Simulation summary

DFT-LDA predicts that an Ag dopant on a Sr site (Ag_Sr) in NaCl-type SrO (6.25% Ag) (remark: doubtful) has a net spin moment of the cell of 1 μB and a largest spin moment on one atom of 0.247 μB. AM05 gives an Al dopant on a Sn site (Al_Sn) in ordered Hf0.5Zr0.5Ge0.5Sn0.5O4 [I-4] (1 in 4) a net spin moment of the cell of 0.999 μB and a largest spin moment on one atom of 0.095 μB.